Computed values

When SiO2 [No. 136] (rutile-type structure, in tension along [001], other stresses relaxed) is calculated with r2SCAN, the distance between the Si-O neighbours that the load stretches most (at 0% tensile strain) is 1.760 Å, the distance between the Si-O neighbours that the load stretches most (at 1% tensile strain) is 1.769 Å, the distance between the Si-O neighbours that the load stretches most (at 2.5% tensile strain) is 1.783 Å, the distance between the Si-O neighbours that the load stretches most (at 5% tensile strain) is 1.808 Å, the distance between the Si-O neighbours that the load stretches most (at 7.5% tensile strain) is 1.832 Å and the distance between the Si-O neighbours that the load stretches most (at 10% tensile strain) is 1.858 Å.